DFT results

| compound | space group | method | remark | ΔHf [eV atom⁻¹] |
|---|---|---|---|---|
| Au2In2Sb | P-3m1, No. 164 | PET-OMAD-S (machine-learned potential) | - | -0.1 |
| AgAuCu4Sn2 | Pmm2, No. 25 | PET-OMat-S (machine-learned potential) | - | 0.0 |
| Al3GaP7Y3 | R3m, No. 160 | PET-MAD-S 1.6 (machine-learned potential) | - | -0.8 |
| FeMnPdPt | I-4m2, No. 119 | PET-OMat-S (machine-learned potential) | - | -0.2 |
| ZrSc3N4 | Pm-3m | GGA-PBEsol | - | -2.1 |
| CoPt2 | I4/mmm, No. 139 | r²SCAN | doubtful: it includes the strain energy of another functional's geometry | -0.2 |
| Fe2MnSn3 | Cmmm, No. 65 | LAK | doubtful: it includes the strain energy of another functional's geometry | 0.2 |
| Ir7Zr | Fm-3m, No. 225 | HSE | - | -0.5 |
| AlCoNb | P-62m, No. 189 | SevenNet-l3i5 (machine-learned potential) | doubtful: it relaxed to a cell whose proportions differ from the given one's by over 8% | -0.5 |
| NiPtW2 | Pmmm, No. 47 | MACE-MPA-0 (machine-learned potential) | - | -0.1 |
| BaO6PbTi2 | Amm2, No. 38 | MACE-MPA-0 (machine-learned potential) | - | -2.8 |
| AgGe2As3 | Imm2 | GGA-PBEsol | - | 0.1 |
| HfPdCoGa | F-43m | optB88-vdW | doubtful: it includes the strain energy of another functional's geometry | -0.5 |
| CrPt6Ru2 | C2/m, No. 12 | r²SCAN | not the ground state; doubtful | 0.0 |
| SSe2TeZn4 | R3m, No. 160 | HSE | doubtful: it includes the strain energy of another functional's geometry | -0.8 |
| AgMgSr2 | P21/m, No. 11 | HSE | - | -0.1 |